| formula | space group | functional | result |
|---|---|---|---|
| YZrZn2 intermetallic | #123 | r2SCAN | nearest-neighbour bond length d(Zr–Zn) 2.89 angstrom; nearest-neighbour bond length d(Y–Zn) 3.08 angstrom |
| hafnium iron silicide HfFe6Si6 | #191 | r2SCAN | nearest-neighbour bond length d(Fe–Si) 2.41 angstrom; NN Si–Si separation 2.41 angstrom; nearest-neighbour bond length d(Hf–Si) 2.71 angstrom |
| potassium thallium fluoride KTl2F8 | #12 | r2SCAN | NN F–F separation 1.94 angstrom; nearest-neighbour bond length d(Tl–F) 2.15 angstrom; nearest-neighbour bond length d(K–F) 2.76 angstrom |
| cesium potassium osmium oxide Cs3K2OsO6 | #12 | r2SCAN | nearest-neighbour bond length d(Os–O) 1.90 angstrom; nearest-neighbour bond length d(K–O) 2.73 angstrom; nearest-neighbour bond length d(Cs–O) 2.83 angstrom |
| SrAgInSn2 | I-4m2 | r2SCAN | NN Sn–Sn separation 2.82 angstrom; nearest-neighbour bond length d(Ag–Sn) 2.89 angstrom; nearest-neighbour bond length d(In–Sn) 2.89 angstrom; nearest-neighbour bond length d(Sr–Sn) 3.70 angstrom |
| TlAgPdBr5 | C2/c | r²SCAN+rVV10 | nearest-neighbour bond length d(Pd–Br) 2.49 angstrom; nearest-neighbour bond length d(Ag–Br) 2.62 angstrom; nearest-neighbour bond length d(Tl–Br) 3.29 angstrom |
| barium magnesium silicide BaMgSi | #62 | r2SCAN | nearest-neighbour bond length d(Mg–Si) 2.84 angstrom; nearest-neighbour bond length d(Ba–Si) 3.38 angstrom |
| Ni2Rh3Pt intermetallic | #12 | r2SCAN | nearest-neighbour bond length d(Ni–Pt) 2.55 angstrom; nearest-neighbour bond length d(Ni–Rh) 2.58 angstrom; NN Rh–Rh separation 2.62 angstrom |